Relaxed structures from a DFT study of a P vacancy near the interface of pseudomorphic In0.5Ga0.5P on GaAs(001)

They can include metastable forms and reference structures, such as a clean host or a free molecule. Learned potentials proposed many of the starting structures, and made any amorphous part.

A periodic cell (As96Ga152In40P95, charge +3), relaxed in HSE06:
383
Lattice="11.3359 11.3359 0 -11.3359 11.3359 0 0 0 33.8213" pbc="T T T"
Ga 0 -0.001 0.649
Ga -2.834 2.833 0.616
Ga 2.834 2.834 0.616
Ga -5.668 5.667 0.648
Ga 0 5.668 0.649
Ga 5.668 5.668 0.649
Ga -8.502 8.501 0.615
Ga -2.834 8.501 0.616
Ga 2.834 8.501 0.617
Ga 8.502 8.501 0.616
Ga -5.667 11.335 0.648
Ga 0 11.335 0.648
Ga 5.668 11.335 0.649
Ga -2.834 14.169 0.616
Ga 2.834 14.169 0.615
Ga 0 17.002 0.647
As 1.405 1.439 2.048
As -1.407 4.23 2.048
As -4.262 7.106 2.047
As 1.405 7.107 2.049
As 7.073 7.107 2.049
As -7.074 9.897 2.047
As -1.407 9.898 2.048
As 4.261 9.898 2.049
As -4.262 12.774 2.047
As 1.405 12.774 2.048
As 7.073 12.775 2.048
As -7.075 15.566 2.049
As -1.406 15.565 2.048
As 4.261 15.565 2.047
As 1.406 18.442 2.047
As -1.407 21.234 2.048
Ga -2.835 5.669 3.439
Ga 2.833 5.669 3.44
Ga -8.502 11.336 3.438
Ga -2.835 11.336 3.439
Ga 2.833 11.337 3.44
Ga 8.501 11.337 3.439
Ga -2.834 17.004 3.439
Ga 2.834 17.005 3.438
Ga -0.001 2.835 3.481
Ga -5.668 8.502 3.481
Ga -0.001 8.503 3.482
Ga 5.667 8.503 3.482
Ga -5.668 14.17 3.481
Ga 0 14.17 3.482
Ga 5.667 14.171 3.482
Ga 0 19.838 3.481
As -4.247 4.261 4.879
As 1.42 4.261 4.879
As -1.424 7.079 4.879
As 4.244 7.079 4.88
As -9.915 9.928 4.878
As -4.247 9.928 4.879
As 1.42 9.93 4.88
As 7.088 9.929 4.88
As -7.091 12.746 4.878
As -1.424 12.746 4.879
As 4.244 12.748 4.88
As 9.912 12.747 4.879
As -4.247 15.596 4.879
As 1.421 15.597 4.878
As -1.423 18.414 4.879
As 4.245 18.414 4.878
Ga -0.001 0.002 6.29
Ga -2.835 2.837 6.289
Ga 2.833 2.836 6.287
Ga -5.669 5.671 6.293
Ga -0.002 5.67 6.293
Ga 5.667 5.67 6.291
Ga -8.503 8.504 6.288
Ga -2.836 8.504 6.29
Ga 2.832 8.505 6.289
Ga 8.501 8.504 6.288
Ga -5.669 11.337 6.292
Ga -0.003 11.338 6.295
Ga 5.666 11.339 6.293
Ga -2.835 14.172 6.288
Ga 2.833 14.174 6.291
Ga -0.001 17.005 6.292
As 1.414 1.421 7.71
As -1.42 4.254 7.713
As 4.249 4.252 7.712
As -4.254 7.09 7.714
As 1.412 7.091 7.712
As 7.083 7.089 7.711
As -7.086 9.919 7.712
As -1.421 9.92 7.715
As 4.249 9.922 7.713
As 9.918 9.921 7.711
As -4.253 12.756 7.711
As 1.413 12.759 7.712
As 7.081 12.76 7.712
As -1.418 15.588 7.712
As 4.251 15.591 7.715
As 1.416 18.424 7.711
Ga -0.002 2.837 9.118
Ga -2.837 5.673 9.124
Ga 2.833 5.675 9.118
Ga -5.67 8.506 9.125
Ga -0.004 8.505 9.124
Ga 5.667 8.505 9.119
Ga -8.504 11.34 9.118
Ga -2.838 11.339 9.125
Ga 2.83 11.342 9.121
Ga 8.497 11.339 9.117
Ga -5.666 14.174 9.118
Ga -0.002 14.174 9.124
Ga 5.666 14.175 9.124
Ga -2.835 17.007 9.119
Ga 2.833 17.009 9.125
Ga -0.002 19.838 9.118
As -1.423 1.425 10.543
As 1.412 4.258 10.542
As 4.249 7.092 10.545
As -9.92 9.918 10.543
As 1.41 9.926 10.545
As 7.082 9.922 10.545
As -7.083 12.757 10.542
As -1.419 12.756 10.546
As 4.246 12.763 10.545
As -4.252 15.588 10.544
As 1.416 15.59 10.547
As -1.417 18.425 10.544
As -4.256 4.258 10.552
As -7.086 7.093 10.553
As -1.423 7.093 10.551
As -4.257 9.92 10.553
Ga 2.844 2.851 11.938
Ga 5.673 5.678 11.945
Ga 2.836 8.518 11.947
Ga 8.496 8.5 11.949
Ga 5.656 11.337 11.945
Ga 11.322 11.329 11.935
Ga -2.836 2.84 11.956
Ga -5.673 5.673 11.963
Ga -0.004 5.674 11.951
Ga -8.505 8.509 11.96
Ga -2.839 8.508 11.967
Ga -5.673 11.342 11.956
Ga -0.004 11.342 11.959
Ga -2.831 14.177 11.953
Ga 2.829 14.175 11.962
Ga -0.005 17.004 11.95
As -9.916 12.751 13.35
As -1.429 4.27 13.389
As 4.247 4.268 13.379
As -4.253 7.085 13.393
As 1.408 7.103 13.369
As -7.095 9.935 13.396
As -1.429 9.935 13.388
As 4.24 9.936 13.381
As 9.91 9.929 13.38
As -4.239 12.743 13.379
As 1.42 12.749 13.382
As 7.069 12.761 13.371
As -1.417 15.593 13.38
As 4.239 15.602 13.387
As -4.246 18.417 13.38
As 1.427 18.41 13.381
Ga 0.013 2.827 14.729
Ga -2.842 5.678 14.826
Ga 2.853 5.725 14.773
Ga -5.674 8.509 14.788
Ga -0.002 8.522 14.78
Ga 5.665 8.511 14.759
Ga -2.83 11.346 14.828
Ga 2.828 11.343 14.815
Ga 8.453 11.322 14.777
Ga -8.523 11.364 14.785
Ga -5.636 14.194 14.75
Ga 0.002 14.17 14.774
Ga 5.649 14.172 14.78
Ga -2.828 17.004 14.798
Ga 2.825 17 14.827
Ga -0.018 19.813 14.753
As -1.453 1.488 16.192
As 1.364 4.287 16.187
As -7.082 7.112 16.227
As -1.418 7.126 16.219
As 4.268 7.125 16.221
As -4.269 9.907 16.229
As 1.403 9.91 16.222
As 7.063 9.898 16.223
As -7.056 12.757 16.22
As -1.399 12.777 16.224
As 4.251 12.778 16.223
As -4.246 15.573 16.22
As 1.405 15.559 16.224
As 7.056 15.577 16.218
As -1.407 18.432 16.221
As 1.433 21.222 16.223
Ga 3.184 3.245 17.329
Ga 10.95 11.007 17.306
Ga 0.003 5.738 17.636
Ga 2.84 8.53 17.648
Ga 0.004 11.344 17.631
Ga 5.644 11.332 17.616
Ga -0.008 16.982 17.619
Ga 5.647 17 17.633
Ga -5.604 17.065 17.6
Ga -2.88 19.788 17.635
Ga -2.833 8.522 17.667
Ga -5.621 11.356 17.659
Ga -2.81 14.18 17.65
Ga 2.826 14.165 17.664
Ga 8.431 14.167 17.669
Ga 2.815 19.785 17.691
P -1.519 4.379 18.906
P -4.205 7.009 18.943
P -7.141 9.997 18.949
P 4.277 4.416 18.996
P 1.473 7.037 18.959
P 9.801 9.938 18.996
P -1.471 10.009 18.962
P 4.189 10.009 18.964
P -4.158 12.673 18.965
P 1.472 12.67 18.965
P 7.108 12.67 18.962
P -1.469 15.668 18.968
P 4.188 15.667 18.963
P -4.188 18.344 18.989
P 1.471 18.299 18.968
Ga -2.875 5.704 20.418
Ga 2.834 5.733 20.388
In -5.647 8.471 20.4
In -0.005 8.526 20.385
In 5.657 8.515 20.374
Ga -2.811 11.332 20.42
Ga 2.828 11.342 20.407
Ga 8.439 11.336 20.39
In -5.612 14.163 20.361
In 0.004 14.164 20.377
In 5.644 14.174 20.387
Ga -2.821 16.993 20.412
Ga 2.838 16.978 20.424
In 0.007 19.78 20.363
In -0.292 3.136 20.648
Ga -8.167 11.005 20.763
P -4.125 4.225 21.802
P 1.6 4.226 21.792
P -1.537 7.101 21.8
P 4.129 7.111 21.812
P -4.117 9.896 21.804
P 1.544 9.907 21.808
P 7.203 9.899 21.812
P 9.776 12.712 21.823
P -7.179 12.797 21.824
P -1.536 12.772 21.811
P 4.118 12.768 21.81
P -4.121 15.571 21.814
P 1.54 15.559 21.813
P -1.542 18.433 21.816
P 4.127 18.425 21.813
P -9.821 9.835 21.863
In 0.005 5.688 23.231
In 5.672 5.671 23.215
Ga 2.833 8.514 23.246
Ga 8.5 8.498 23.247
In 0.004 11.338 23.22
In 5.655 11.336 23.216
Ga -2.823 14.168 23.249
In 0.002 16.989 23.219
In 5.673 16.991 23.229
Ga -2.827 8.496 23.256
In -11.322 11.332 23.268
In -5.619 11.315 23.26
Ga -8.507 14.148 23.302
Ga 2.831 14.164 23.255
Ga 8.475 14.172 23.275
Ga 2.855 19.771 23.309
P -1.521 4.248 24.635
P 4.144 4.255 24.641
P -4.134 7.074 24.642
P 1.542 7.081 24.642
P -7.192 9.915 24.648
P -1.526 9.921 24.64
P 4.138 9.921 24.646
P 9.804 9.913 24.648
P 1.53 12.746 24.648
P 7.191 12.736 24.649
P -1.53 15.588 24.647
P 4.139 15.583 24.646
P -4.138 18.416 24.641
P -9.805 12.741 24.674
P -4.124 12.758 24.659
P 1.52 18.387 24.671
In -0.007 2.839 26.092
Ga -2.831 5.666 26.07
Ga 2.836 5.664 26.075
In -5.657 8.489 26.081
In -0.001 8.5 26.071
In 5.668 8.501 26.07
Ga -8.488 11.319 26.093
Ga -2.824 11.327 26.077
Ga 2.833 11.334 26.07
Ga 8.502 11.331 26.076
In -5.667 14.169 26.081
In 0.002 14.165 26.072
In 5.665 14.167 26.078
Ga -2.834 17.001 26.067
Ga 2.841 16.983 26.087
In -0.001 19.83 26.084
P -4.133 4.253 27.474
P 1.533 4.257 27.482
P -1.526 7.073 27.476
P 4.141 7.075 27.475
P -9.806 9.917 27.484
P -4.135 9.921 27.48
P 1.531 9.92 27.474
P 7.197 9.921 27.478
P -7.193 12.743 27.483
P -1.527 12.743 27.479
P 4.139 12.74 27.479
P 9.806 12.74 27.482
P -4.138 15.594 27.478
P 1.529 15.583 27.485
P -1.533 18.408 27.48
P 4.142 18.408 27.48
In -5.662 5.662 28.922
In 0.001 5.668 28.926
In 5.669 5.667 28.923
Ga -2.83 8.497 28.885
Ga 2.834 8.499 28.882
In -11.334 11.332 28.927
In -5.662 11.33 28.927
In 0.003 11.331 28.92
In 5.669 11.333 28.922
Ga -8.501 14.166 28.889
Ga -2.833 14.167 28.883
Ga 2.836 14.162 28.888
Ga 8.501 14.168 28.887
In 0.001 17 28.923
Ga -2.835 19.835 28.886
Ga 2.838 19.83 28.889
P -1.541 4.228 30.309
P 4.127 4.229 30.31
P -4.123 7.101 30.309
P 1.544 7.104 30.309
P -7.209 9.896 30.31
P -1.541 9.896 30.308
P 4.126 9.895 30.307
P 9.793 9.896 30.31
P -9.793 12.771 30.311
P -4.124 12.772 30.31
P 1.543 12.767 30.309
P 7.21 12.77 30.309
P -1.543 15.564 30.309
P 4.128 15.563 30.308
P -4.126 18.439 30.31
P 1.542 18.437 30.31
In 0 2.833 31.746
Ga -2.832 5.666 31.711
Ga 2.835 5.667 31.711
In -5.666 8.498 31.744
In 0.001 8.501 31.744
In 5.668 8.501 31.745
Ga -8.5 11.333 31.711
Ga -2.832 11.333 31.709
Ga 2.835 11.332 31.71
Ga 8.502 11.334 31.711
In -5.667 14.168 31.745
In 0 14.167 31.742
In 5.669 14.168 31.745
Ga -2.834 17.002 31.71
Ga 2.836 17 31.709
In 0.001 19.835 31.745
P -4.194 4.334 33.142
P 1.474 4.335 33.143
P -1.473 7 33.143
P 4.194 7 33.144
P -9.862 10.002 33.142
P -4.193 10.002 33.142
P 1.474 10.002 33.143
P 7.141 10.002 33.143
P -7.142 12.668 33.143
P -1.474 12.667 33.142
P 4.194 12.667 33.142
P 9.862 12.667 33.143
P -4.194 15.67 33.143
P 1.474 15.669 33.141
P -1.474 18.335 33.142
P 4.195 18.335 33.142

A periodic cell (As96Ga152In40P95, charge +2, net moment 1 μB), relaxed in HSE06:
383
Lattice="11.3359 11.3359 0 -11.3359 11.3359 0 0 0 33.8213" pbc="T T T"
Ga 0 -0.001 0.646
Ga -2.834 2.833 0.615
Ga 2.834 2.834 0.614
Ga -5.668 5.667 0.646
Ga 0 5.668 0.647
Ga 5.668 5.667 0.646
Ga -8.502 8.501 0.612
Ga -2.834 8.501 0.614
Ga 2.834 8.501 0.614
Ga 8.502 8.501 0.613
Ga -5.667 11.335 0.645
Ga 0 11.335 0.645
Ga 5.668 11.335 0.646
Ga -2.833 14.169 0.612
Ga 2.834 14.168 0.612
Ga 0.001 17.002 0.644
As 1.405 1.439 2.047
As -1.408 4.231 2.048
As -4.263 7.107 2.047
As 1.404 7.107 2.049
As 7.073 7.107 2.048
As -7.075 9.898 2.046
As -1.407 9.899 2.047
As 4.26 9.899 2.049
As -4.262 12.775 2.046
As 1.405 12.775 2.047
As 7.072 12.775 2.048
As -7.075 15.567 2.048
As -1.406 15.566 2.047
As 4.261 15.566 2.047
As 1.405 18.442 2.046
As -1.407 21.234 2.047
Ga -2.836 5.67 3.441
Ga 2.833 5.67 3.441
Ga -8.503 11.338 3.439
Ga -2.835 11.338 3.44
Ga 2.832 11.338 3.442
Ga 8.5 11.337 3.44
Ga -2.834 17.005 3.44
Ga 2.833 17.005 3.44
Ga -0.001 2.836 3.482
Ga -5.669 8.504 3.482
Ga -0.001 8.505 3.484
Ga 5.667 8.503 3.483
Ga -5.668 14.171 3.482
Ga 0 14.171 3.482
Ga 5.666 14.172 3.483
Ga -0.001 19.838 3.481
As -4.249 4.263 4.882
As 1.419 4.262 4.881
As -1.425 7.081 4.882
As 4.243 7.08 4.882
As -9.916 9.93 4.88
As -4.249 9.93 4.881
As 1.419 9.931 4.883
As 7.088 9.93 4.881
As -7.092 12.748 4.88
As -1.424 12.748 4.881
As 4.243 12.749 4.883
As 9.911 12.748 4.881
As -4.247 15.597 4.881
As 1.42 15.598 4.88
As -1.423 18.415 4.881
As 4.244 18.416 4.88
Ga -0.003 0.003 6.295
Ga -2.837 2.838 6.293
Ga 2.832 2.838 6.292
Ga -5.671 5.673 6.299
Ga -0.003 5.672 6.297
Ga 5.666 5.672 6.296
Ga -8.504 8.506 6.293
Ga -2.837 8.506 6.295
Ga 2.832 8.507 6.294
Ga 8.5 8.505 6.292
Ga -5.67 11.34 6.296
Ga -0.004 11.341 6.3
Ga 5.665 11.339 6.298
Ga -2.835 14.173 6.294
Ga 2.832 14.175 6.296
Ga -0.001 17.007 6.297
As 1.413 1.424 7.715
As -1.421 4.256 7.717
As 4.249 4.254 7.716
As -4.256 7.093 7.72
As 1.411 7.093 7.717
As 7.082 7.091 7.716
As -7.087 9.922 7.717
As -1.422 9.922 7.72
As 4.248 9.923 7.718
As 9.917 9.923 7.716
As -4.254 12.758 7.716
As 1.411 12.763 7.718
As 7.08 12.761 7.717
As -1.418 15.59 7.717
As 4.248 15.593 7.72
As 1.415 18.427 7.716
Ga -0.004 2.84 9.126
Ga -2.838 5.674 9.132
Ga 2.832 5.676 9.126
Ga -5.673 8.509 9.133
Ga -0.005 8.507 9.132
Ga 5.666 8.507 9.129
Ga -8.506 11.342 9.127
Ga -2.84 11.341 9.134
Ga 2.829 11.344 9.128
Ga 8.497 11.341 9.126
Ga -5.668 14.176 9.126
Ga -0.004 14.178 9.135
Ga 5.665 14.177 9.132
Ga -2.836 17.009 9.128
Ga 2.831 17.012 9.134
Ga -0.003 19.841 9.126
As -7.085 12.76 10.55
As -1.424 1.427 10.55
As -4.257 4.259 10.557
As 1.41 4.259 10.55
As -7.089 7.096 10.561
As -1.424 7.094 10.557
As 4.248 7.093 10.552
As -9.922 9.921 10.55
As -4.259 9.924 10.56
As 1.409 9.928 10.551
As 7.082 9.924 10.553
As -1.421 12.76 10.556
As 4.245 12.764 10.552
As -4.253 15.59 10.551
As 1.414 15.595 10.557
As -1.418 18.428 10.552
Ga 11.324 11.335 11.948
Ga -2.837 2.843 11.966
Ga 2.839 2.85 11.952
Ga -5.674 5.676 11.972
Ga -0.006 5.674 11.962
Ga 5.67 5.678 11.958
Ga -8.508 8.513 11.973
Ga -2.84 8.51 11.975
Ga 2.834 8.518 11.958
Ga 8.498 8.505 11.962
Ga -5.676 11.345 11.969
Ga -0.005 11.343 11.969
Ga 5.658 11.34 11.956
Ga -2.837 14.178 11.968
Ga 2.829 14.178 11.972
Ga -0.004 17.014 11.967
As 1.419 1.417 13.365
As -1.43 4.271 13.398
As 4.244 4.268 13.388
As -4.254 7.087 13.399
As 1.408 7.102 13.377
As -7.099 9.939 13.406
As -1.43 9.936 13.396
As 4.241 9.936 13.388
As 9.91 9.935 13.39
As -4.248 12.748 13.394
As 1.42 12.749 13.39
As 7.071 12.762 13.381
As -1.419 15.597 13.388
As 4.239 15.605 13.395
As -4.247 18.419 13.388
As 1.422 18.424 13.4
Ga 0.009 2.83 14.75
Ga -2.844 5.679 14.837
Ga 2.848 5.718 14.791
Ga -5.675 8.511 14.796
Ga -0.004 8.519 14.791
Ga 5.666 8.512 14.772
Ga -2.835 11.345 14.838
Ga 2.83 11.342 14.826
Ga 8.463 11.329 14.797
Ga -8.525 11.364 14.809
Ga -5.652 14.194 14.775
Ga 0.001 14.172 14.783
Ga 5.652 14.176 14.791
Ga -2.829 17.009 14.811
Ga 2.827 17.007 14.837
Ga -0.017 19.837 14.784
As -1.456 1.492 16.203
As 1.36 4.291 16.195
As -7.082 7.117 16.237
As -1.417 7.123 16.227
As 4.266 7.123 16.227
As -4.272 9.906 16.238
As 1.405 9.906 16.229
As 7.065 9.901 16.229
As -7.074 12.764 16.242
As -1.399 12.776 16.228
As 4.255 12.777 16.23
As -4.249 15.574 16.228
As 1.406 15.562 16.229
As 7.057 15.578 16.227
As -1.407 18.439 16.231
As -9.914 9.915 16.255
Ga 3.094 3.182 17.416
Ga 11.025 11.121 17.425
Ga 5.717 5.718 17.61
Ga 8.467 8.469 17.647
Ga 0.003 11.34 17.637
Ga 5.655 11.339 17.631
Ga -0.005 16.989 17.626
Ga 5.656 17.006 17.642
Ga -0.024 5.712 17.655
Ga -2.836 8.514 17.675
Ga 2.834 8.517 17.662
Ga -5.634 11.355 17.663
Ga -2.814 14.178 17.656
Ga 2.83 14.168 17.669
Ga 8.459 14.196 17.687
Ga 2.815 19.802 17.693
P -1.459 4.32 18.955
P 4.264 4.406 19.001
P -4.183 6.989 18.959
P 1.475 7.016 18.963
P -7.142 10 18.958
P -1.468 10.004 18.965
P 4.191 10.007 18.964
P 9.806 9.951 19.006
P -4.161 12.671 18.967
P 1.475 12.669 18.966
P 7.129 12.67 18.964
P -1.469 15.669 18.969
P 4.193 15.667 18.966
P -4.189 18.344 18.985
P 1.473 18.308 18.971
In 0.056 2.755 20.267
Ga -2.824 5.656 20.417
Ga 2.822 5.7 20.414
In -5.641 8.468 20.393
In 0.001 8.511 20.382
In 5.657 8.512 20.375
Ga -2.812 11.329 20.418
Ga 2.832 11.338 20.409
Ga 8.466 11.347 20.421
In -5.621 14.162 20.362
In 0.005 14.165 20.376
In 5.658 14.168 20.382
Ga -2.825 16.996 20.411
Ga 2.841 16.982 20.421
In 0.005 19.793 20.367
Ga -8.236 11.069 20.709
P 1.557 4.179 21.745
P -4.118 4.221 21.798
P -1.532 7.094 21.799
P 4.126 7.107 21.809
P -4.114 9.892 21.803
P 1.545 9.901 21.806
P 7.202 9.897 21.811
P -7.181 12.796 21.823
P -1.535 12.77 21.809
P 4.124 12.768 21.807
P 9.828 12.759 21.761
P -4.122 15.569 21.812
P 1.543 15.559 21.811
P -1.542 18.434 21.814
P 4.131 18.426 21.811
P -9.824 9.846 21.859
In -0.015 0.014 23.233
Ga -2.814 2.83 23.224
In 0.007 5.632 23.175
In 5.667 5.67 23.211
Ga -2.822 8.487 23.247
Ga 2.831 8.502 23.245
Ga 8.498 8.501 23.245
In -5.627 11.315 23.244
In 0.006 11.333 23.214
In 5.661 11.335 23.215
Ga -2.825 14.166 23.244
Ga 2.836 14.162 23.249
In 0.002 16.99 23.214
In 5.681 16.987 23.216
Ga 2.816 2.837 23.264
Ga 2.854 19.784 23.291
P -1.517 4.243 24.627
P 4.14 4.251 24.634
P -4.131 7.071 24.638
P 1.529 7.054 24.615
P -7.192 9.915 24.644
P -1.524 9.916 24.636
P 4.137 9.918 24.641
P 9.807 9.915 24.642
P -9.804 12.741 24.648
P 1.532 12.743 24.643
P 7.216 12.74 24.622
P -1.529 15.586 24.643
P 4.145 15.582 24.64
P -4.138 18.413 24.639
P -4.126 12.753 24.652
P 1.525 18.389 24.662
In 0.005 8.483 26.049
In 0 2.831 26.071
Ga -2.825 5.658 26.056
Ga 2.832 5.663 26.058
In -5.657 8.488 26.07
In 5.668 8.499 26.063
Ga -8.496 11.327 26.072
Ga -2.823 11.324 26.067
Ga 2.835 11.33 26.063
Ga 8.502 11.331 26.062
In -5.67 14.167 26.068
In 0.003 14.163 26.064
In 5.682 14.159 26.054
Ga -2.834 17 26.061
Ga 2.844 16.983 26.075
In 0.001 19.832 26.07
P -4.13 4.249 27.467
P 1.533 4.253 27.473
P -1.524 7.07 27.468
P 4.138 7.072 27.468
P -9.804 9.919 27.476
P -4.134 9.919 27.474
P 1.529 9.912 27.463
P 7.199 9.921 27.471
P -7.195 12.741 27.476
P -1.526 12.741 27.474
P 4.147 12.74 27.467
P 9.808 12.74 27.473
P -4.139 15.59 27.472
P 1.532 15.582 27.479
P -1.53 18.409 27.474
P 4.143 18.407 27.475
Ga -2.831 2.829 28.878
In -5.66 5.659 28.911
In 0.002 5.664 28.914
Ga -8.497 8.495 28.879
Ga -2.828 8.493 28.875
Ga 2.834 8.496 28.873
In -5.663 11.33 28.915
In 0.005 11.324 28.908
In 5.67 11.331 28.913
Ga -8.501 14.166 28.879
Ga -2.833 14.165 28.875
Ga 2.842 14.16 28.876
In -5.669 17.001 28.913
In 0.002 16.998 28.914
Ga -2.833 19.834 28.877
In 0.001 22.668 28.916
P -1.541 4.227 30.305
P 4.126 4.228 30.305
P -4.122 7.099 30.303
P 1.543 7.101 30.304
P -7.208 9.896 30.305
P -1.54 9.894 30.303
P 4.126 9.894 30.301
P 9.794 9.895 30.305
P -9.793 12.77 30.306
P -4.124 12.77 30.305
P 1.545 12.764 30.3
P 7.212 12.769 30.304
P -1.542 15.563 30.303
P 4.129 15.562 30.303
P -4.126 18.438 30.303
P 1.544 18.436 30.304
In 0.001 2.832 31.74
Ga -2.832 5.665 31.706
Ga 2.834 5.666 31.705
In -5.665 8.498 31.737
In 0.001 8.499 31.738
In 5.668 8.5 31.737
Ga -8.501 11.333 31.705
Ga -2.832 11.332 31.703
Ga 2.836 11.331 31.704
Ga 8.503 11.334 31.705
In -5.667 14.167 31.738
In 0.003 14.164 31.733
In 5.67 14.167 31.738
Ga -2.834 17.001 31.703
Ga 2.837 17 31.703
In 0.002 19.835 31.738
P -4.194 4.333 33.14
P 1.473 4.334 33.141
P -1.473 7 33.14
P 4.194 7 33.14
P -9.862 10.002 33.14
P -4.194 10.001 33.139
P 1.474 10.001 33.14
P 7.141 10.001 33.139
P -7.142 12.668 33.14
P -1.472 12.667 33.138
P 4.194 12.667 33.139
P 9.862 12.668 33.141
P -4.194 15.67 33.139
P 1.474 15.668 33.137
P -1.474 18.335 33.139
P 4.195 18.335 33.139
